Computed values

Crystal, Case, Functional, Remark, Result
bare Mo(110), "C atom (in C10H9ClHf; bonded to H, 2 C and Hf, and to Mo of the surface; one of 2 alike) of reacted HfCp2Cl2 (split into C10H9ClHf (on Mo), H (on Mo) and Cl (on Mo)), coverage 0.89 per nm²", RPBE ΔSCF on r2SCAN+rVV10 geometries, "its lab check passed, but had no case like this; other products may be lower", "core-level C 1s binding energy (from the Fermi level, calibrated to one measured line) 284.38 eV"
pristine ruthenium (0001) substrate, "C atom (bonded to 3 H and C; one of 2 alike) of intact adsorbed acetone, areal coverage of 0.99 per square nanometer", r2SCAN ΔSCF on r2SCAN+rVV10 geometries, -, "core-level C 1s binding energy (from the Fermi level, calibrated to one measured line) 284.41 eV"
α-cristobalite SiO2(101) surface with 2.4 OSi(CH3)3 and 2.4 OH groups per nm², "C atom (in C5H10O2; bonded to 4 C) of reacted tBuCOOH (turned into C6H13O2 (with CH3 from the slab, on Si)), areal coverage of 0.61 per square nanometer", PBEsol ΔSCF on r2SCAN+rVV10 geometries, "its lab check passed, but had no case like this; one of several forms of this termination; other products may be lower", "core-level C 1s binding energy (from the vacuum level of the adsorbate-free surface, calibrated to one measured line) 290.29 eV"
"OH-terminated m-HfO2(-111) (terminal OH: 2.3 nm⁻², bridging OH: 2.3 nm⁻²)", "C atom (bonded to 3 H and N; one of 2 alike) of intact adsorbed 1,3-dimethylimidazol-2-ylidene, areal coverage of 0.76 per square nanometer", r2SCAN ΔSCF on r2SCAN+rVV10 geometries, "its lab check passed, but had no case like this", "core-level C 1s binding energy (from the vacuum level of the adsorbate-free surface, calibrated to one measured line) 291.47 eV"
"Si(100)-(2×1), with one OH and one H on each dimer, and every OH on the same side of the row", "C atom (in C11H24N3Zr; bonded to 3 H and N; C-N 1.45 Å; one of 2 alike) of reacted ZrCp(NMe2)3 (turned into C11H24N3Zr (with H from the slab, on O)), coverage 0.85 per nm²", r2SCAN ΔSCF on r2SCAN+rVV10 geometries, "its lab check passed, but had no case like this; other products may be lower", "core-level C 1s binding energy (from the vacuum level of the adsorbate-free surface, calibrated to one measured line) 289.33 eV"
pristine RuAl (110) facet, "C atom (in C11H22HfN3; bonded to H and 2 C, and to Al and Ru of the surface) of reacted HfCp(NMe2)3 (split into C11H22HfN3 (on Al and Ru) and H (on Ru)), areal coverage of 1.00 per square nanometer", r2SCAN ΔSCF on r2SCAN+rVV10 geometries, "its lab check passed, but had no case like this; other products may be lower", "core-level C 1s binding energy (from the Fermi level, calibrated to one measured line) 284.40 eV"
(0001)-oriented α-Al2O3 with its surface hydroxylated to 15.3 bridging OH per nm², "C atom (bonded to 3 F and C) of intact adsorbed CF3COOH, areal coverage of 0.73 per square nanometer", HSE06 ΔSCF on r2SCAN+rVV10 geometries, "its lab check passed, but had no case like this; partly dissociated, with a bond stretched by over 18%", "core-level C 1s binding energy (from the vacuum level of the adsorbate-free surface, calibrated to one measured line) 297.14 eV"
"Ir(111), with a quarter layer of O in fcc hollows (2×2)", "C atom (bonded to 3 H and N; one of 6 alike) of intact adsorbed SiH(NMe2)3, coverage 0.98 per nm²", RPBE ΔSCF on r2SCAN+rVV10 geometries, "its lab check passed, but had no case like this; at best metastable, as a reacted form is lower", "core-level C 1s binding energy (from the Fermi level, calibrated to one measured line) 285.23 eV"
"gaseous 1,3-cyclohexadiene (chd)", "C atom (bonded to H and 2 C; C-C 1.34 to 1.46 Å; one of 2 alike), isolated molecule", PBEsol ΔSCF on r2SCAN+rVV10 geometries, -, "core-level C 1s binding energy (from the vacuum level, calibrated to one measured line) 290.29 eV; core-level C 1s binding-energy shift (relative to C bonded to 4 H in gaseous CH4) -0.55 eV"
bare (0001)-oriented β-Si3N4 surface, "C atom (bonded to 3 H and C; C-C 1.52 Å) of intact adsorbed acetylacetone (enol), areal coverage of 0.67 per square nanometer", HSE06 ΔSCF on r2SCAN+rVV10 geometries, "its lab check passed, but had no case like this; the surface is metastable, as it has a lower form; at best metastable, as a reacted form is lower", "core-level C 1s binding energy (from the vacuum level of the adsorbate-free surface, calibrated to one measured line) 290.76 eV"